DFT results

Calculations on Li on Cd's site in CdGaON (Pca21) with r2SCAN, against HSE06's band edges yield a defect acceptor level above the valence band edge of 0.83 eV and a deepest defect energy level (above the VBM or below the CBM, whichever is closer) of 0.82 eV.